{"compound": "CH3CCHC(CH2)O* dissociation to CH2CCHC(CH2)O* + H* at the (110) surface of molybdenum", "method": "harmonic transition-state theory on rev-vdW-DF2", "remark": "this method missed its lab check on barriers", "200 °C forward rate constant, log10(k/s⁻¹)": 8.8, "300 °C forward rate constant, log10(k/s⁻¹)": 9.5, "400 °C forward rate constant, log10(k/s⁻¹)": 10.1, "log10 kb (s⁻¹ per site, unit coverages) at 300 °C": 7.0}
{"compound": "gaseous AlHF2", "system": "name: difluorohydridoaluminium", "method": "binary-encounter-Bethe (BEB) theory on Hartree-Fock orbitals with an ωB97M-V threshold", "remark": "not checked against measurements", "maximum total ionisation cross section by electron impact [Å²]": 4.50, "E(σ_max) for electron-impact ionization [eV]": 98}
{"compound": "rocksalt-structured Al0.75Sc0.25N with substitutional Hf (6.25% of cation sites) and charge-compensating cation vacancies (2.08% of cation sites)", "system": "σ = 0, single SQS configuration, Al32Sc12Hf3N48", "method": "r2SCAN+rVV10", "remark": "this method missed its lab check", "total energy difference with respect to the wurtzite phase [meV per formula unit]": 110.3}
{"compound": "bixbyite In2O3", "space_group": "Ia-3", "system": "Pt on In's site, charge +1, on the In site with 6 O at 2.18 Å", "method": "r2SCAN", "mean Bader charge per atom for 6 O atoms lying 2.0 Å from the defect center [e]": -1.13, "mean Bader charge per atom for 6 In atoms lying 3.4 Å from the defect center [e]": 1.92, "mean Bader charge per atom for 4 In atoms lying 3.8 Å from the defect center [e]": 1.93}
{"compound": "clean Ru(0001) surface", "system": "surface Ru atom (bonded to 9 Ru, and to C of the adsorbate; level with the adsorbate-free surface's top heavy atom) beside the adsorbed product of the step aniline → NHPh* + H* (aniline dissociates at a bond to H), adsorption density 0.99 nm⁻²", "method": "RPBE ΔSCF on r2SCAN+rVV10 geometries", "remark": "its lab check passed, but had no case like this; the product may have lower forms", "EB(Ru 3d5/2) (EF = 0, calibrated to one experimental line) [eV]": 279.75, "Ru 3d5/2 chemical shift referenced to the substrate's own Ru 3d5/2 line [eV]": -0.24}
{"compound": "interstitial Ir atom in amorphous hydrogenated silicon nitride, a-SiN:H, containing 20 at.% H", "system": "-1 charge state, Fermi level at the middle of the gap, averaged over supercells using the most stable site in each", "method": "PBEsol on r2SCAN geometries", "remark": "not checked against measurements; the glass is a bond-switching model; this method may prefer other sites", "solution energy relative to bulk Ir [eV]": 1.14, "incorporation energy relative to an isolated Ir atom [eV]": -7.24}
{"compound": "perovskite SrTiO3 with 1 V_Sr + 1 V_O per 4 f.u.", "system": "most favorable arrangement found, cell and ions relaxed, space group Cm (No. 8), referred to pseudo-cubic axes a ≤ b ≤ c", "method": "LDA", "remark": "not checked against measurements", "a-axis length [Å]": 3.771, "lattice parameter b [Å]": 3.876, "c [Å]": 3.904, "Vf.u. [Å3]": 57.06, "average cation–anion–cation bond angle between linked octahedra [deg]": 160.6, "largest cell-angle deviation Δθ_max from 90° [deg]": 0.3}
{"compound": "InGaZnO4 in the amorphous state", "system": "H atom (neighbours Ga at 1.67 Å (which has 4 O), In at 2.23 Å (5 O); nearest O at 2.58 and 2.61 Å) at an O vacancy holding one H (charge +1; as H on metal; the missing O was bonded to 1 In, 1 Ga and 1 Zn; nearest metals Ga at 2.0 Å, In at 2.3 Å, Zn at 2.5 Å, Ga at 2.8 Å and Ga at 3.2 Å)", "method": "HSE06 on r2SCAN geometries", "remark": "such values missed their lab check, which had only other elements; a learned potential made the glass", "C_Q(²H) [MHz]": 0.058, "EFG asymmetry parameter η": 0.15}
{"compound": "(211) twin boundary in C54 TiSi2", "system": "in the a<b<c setting", "method": "PBEsol", "remark": "not checked against measurements", "grain boundary energy [J/m^2]": 1.681}
{"compound": "H atom loss from gas-phase HfH3⁻ to give HfH2⁻", "method": "ωB97M-V//ωB97X-D3(BJ)", "remark": "not checked against measurements; a ground state's spin is unsure", "dissociation energy D_0 [eV]": 3.05}
{"compound": "Cu3Au", "space_group": "Pm-3m", "system": "slip by 1/2[1-10] on (111), between atomic planes 2.19 Å apart, under 2% compressive biaxial strain in the plane", "method": "PBEsol on r2SCAN geometries", "remark": "not checked against measurements", "unstable SFE with both in-plane and out-of-plane relaxation [mJ/m²]": 275}
{"compound": "otherwise Cl-covered Ge(001)-2×1", "system": "reaction SiH2Cl2(g) → SiHCl2* + H* (dissociative adsorption) at the two atoms of one dimer (bare Ge and bare Ge), 2.56 nm² cell", "method": "HSE06-D3(BJ)//r2SCAN+rVV10 with a ωB97M-V cluster correction", "remark": "r2SCAN+rVV10 missed its lab check on barriers", "activation energy from the adsorbed state [eV]": 1.11, "apparent activation energy (TS relative to the separated reactants) [eV]": 0.26, "activation energy for the back reaction [eV]": 1.98, "overall reaction barrier, maximum energy rise from any state to a subsequent state [eV]": 1.11}
{"compound": "gaseous BMe(NMe2)", "system": "name: (dimethylamido)(methyl)boron", "method": "r2SCAN-D4//ωB97X-D3(BJ)", "remark": "not checked against measurements", "vertical IP [eV]": 7.11, "adiabatic IP [eV]": 5.80}
{"compound": "Mo-Al compound Mo3Al", "space_group": "No. 223", "system": "free-standing (111) slab, 0.75 nm thick,, 11 atomic layers thick, Al-terminated top and bottom, current in the [1-21] direction at 300 K", "method": "PBEsol on rescaled r2SCAN geometries", "remark": "not checked against measurements", "width-normalised Sharvin conductance GSh/W [G₀/nm]": 2.28, "Sharvin conductance per unit area [×10¹⁵ S/m²]": 0.237, "ballistic conductance per unit area normalised by its bulk value": 0.468, "electrical conductivity normalized to the bulk value for the same constant relaxation time": 0.120}
{"compound": "(2×1)-reconstructed Si(100) surface with each dimer atom capped by a single F", "system": "etch step (*Si)2CF2 + HF(g) → (*Si)CHF2 + *SiF (HF breaking the C-Si back bond; once the site has reacted with 1 F2; C in place of the reacting Si atom), in-plane cell area of 1.18 nm²", "method": "RPBE//r2SCAN+rVV10", "remark": "r2SCAN+rVV10 missed its lab check on barriers", "activation energy from the adsorbed state [eV]": 2.01, "E(TS) − E(separated reactants) [eV]": 2.12, "energy barrier for the reverse reaction [eV]": 2.83, "effective barrier (largest energy rise from an earlier to a later state along the pathway) [eV]": 2.12}
{"compound": "C", "space_group": "Fd-3m", "system": "B on C's site next to Si on C's site, in its lowest form at each charge", "method": "HSE06", "ΔE^f (q = 0, hydrostatic, ΔV/V0 = -1.5%) [meV]": 456, "ΔE^f (q = 0, hydrostatic, ΔV/V0 = +1.5%) [meV]": -447, "change in defect formation energy at -2% biaxial strain in the (001) plane, most favorable orientation, charge state 0 [meV]": 1044, "change in defect formation energy at +2% biaxial strain in the (001) plane, most favorable orientation, charge state 0 [meV]": -1068, "change in defect formation energy at -1% strain under uniaxial stress along [110] for charge state 0, most favorable orientation [meV]": 218, "change in defect formation energy at +1% strain under uniaxial stress along [110] for charge state 0, most favorable orientation [meV]": -297}
{"compound": "α-cristobalite SiO2(101) with 2.4 OSiMe3 and 2.4 OH per nm²", "system": "N atom (in C2H6N; bonded to 2 C, and to C of the surface) of reacted Sn(NMe2)4 (split into C4H12N2Sn (with no bond to the surface), C2H6N (on Si) and C3H9N (with CH3 from the slab, with no bond to the surface)), coverage 0.61 per nm²", "method": "HSE06 ΔSCF on r2SCAN+rVV10 geometries", "remark": "not checked against measurements; one of several forms of this termination; other products may be lower", "shift in N 1s binding energy from that of N bonded to 2 C and Sn in tetrakis(dimethylamido)tin(IV) vapour [eV]": 1.09}
{"compound": "wurtzite AlN with Zn on 16.7% of the cation sites and Ti on 16.7% of the cation sites", "system": "(0001) film at 0% biaxial strain, one quasi-random Al32Zn8Ti8N48 cell", "method": "r2SCAN", "remark": "not checked against measurements", "low-frequency dielectric constant for E ⊥ c, clamped cell": 9.94, "c-axis static dielectric constant, strain-clamped": 12.35}
{"compound": "the gas-phase reaction Hf(NMe2)3(OSiH3) → Hf(NMe2)2(OSiH3) + NMe2", "method": "a collision-limit estimate on r2SCAN-D4//PBE0-D3(BJ)", "remark": "not checked against measurements", "log10 k∞ (s⁻¹), upper bound, 200 °C": -19.9, "log10 k∞ (s⁻¹), upper bound, 300 °C": -12.9, "log10 k∞ (s⁻¹), upper bound, 400 °C": -8.0}
{"compound": "gaseous Cu(PMe3)⁻", "system": "singlet, in loosely held pieces, anion of: (trimethylphosphine)copper", "method": "ωB97X-D3(BJ)", "E_ZPE [eV]": 3.096}
{"compound": "adlayer of Cp on Si-terminated tetragonal WSi2(112)", "system": "A = 1.66 nm²", "method": "rev-vdW-DF2", "work function Φ at 4.2 nm⁻² [eV]": 4.45, "average QTAIM (Bader) charge per adsorbate at 4.2 nm⁻² [e]": -0.61, "work function Φ at 4.8 nm⁻² [eV]": 4.39, "average QTAIM (Bader) charge per adsorbate at 4.8 nm⁻² [e]": -0.62}
{"compound": "nitrogen incorporated in place of oxygen in an amorphous In-Ga-O network (In-to-Ga ratio of 2 to 1)", "system": "in place of an O atom that was bonded to two Ga (1.87, 1.89 Å) and two In (2.41, 2.47 Å)", "method": "HSE06", "remark": "a learned potential made the glass; not checked against measurements, and a related check on crystals missed; a single hole may be bound too weakly; one site in one model; a lower form of another sort isn't counted", "defect correlation energy U_eff [eV]": -0.48}
{"compound": "hydroxylated m-ZrO2(-111) surface (4.5 bridging OH/nm²)", "system": "reaction [C2H5O]* + Hf(NMe2)4 → NMe2* + [C2H5O]Hf(NMe2)3 (Hf(NMe2)4 = tetrakis(dimethylamido)hafnium) at a full inhibitor layer of ethanol (bound by EtOH + OH* → C2H5O* + H2O; 4.5 per nm²), supercell area of 1.33 nm²", "method": "ωB97M-V//r2SCAN+rVV10", "remark": "not checked against measurements; other bonds change too", "reaction energy from the separated reactants to the adsorbed products [eV]": -0.05, "ΔEr for non-interacting reactants going to non-interacting products [eV]": 0.57}
{"compound": "gas-phase reaction Mn(CO)5 → Mn(CO)4 + CO", "method": "ωB97M(2)//PBE0-D3(BJ)", "remark": "this method missed its lab check; far from the other functionals; a ground state's spin is unsure", "BDE_298 [kJ/mol]": 237.3}